* Lu2H2ClI3 in P3m1: rVV10 (remark: doubtful) mean electron mass 0.81 m_e
* InAl3P2As2 in R3m, -1% equibiaxial strain in (0001): PBEsol volume 22.5 Å³/atom
* HfTiAg in P4/nmm: PBEsol volume 18.2 Å³/atom
* Ba2ScTaO6 in P4/mmm: LAK energy of formation -3.54 eV/atom
* RhCd in P213: HSE03 volume 16.9 Å³/atom
* Ti3RuAl2 in P4/mmm: PBEsol energy of formation -0.44 eV/atom
* Rb2Au2Se3S in Amm2: WC hole mass (harmonic mean over directions) 4.029 m_e, energy of mixing from RbAuS2 and RbAuSe2 in the P4/mbm structure 3.014 meV/atom
* TiVMoRu in F-43m: r2SCAN phonon-limited resistivity at 300 K 14.6 μΩ cm